La-Pd-Rh-Hg compound LaPdRh<sub>3</sub>Hg in R3m by BEEF-vdW → formation energy -0.34 eV per atom
Sr<sub>3</sub>PdP<sub>4</sub> (strontium palladium phosphide) in Immm by DFT-PBEsol → formation energy -0.97 eV per atom
Sc<sub>4</sub>Si<sub>3</sub>Ge in Cm by DFT-PBEsol → formation energy -0.90 eV per atom
AlOCl in Pca2<sub>1</sub>, ultrathin sheet, layer count 1 by rMS-RPBEl (remark: doubtful: it includes the strain energy of another functional's geometry) → formation energy -2.29 eV per atom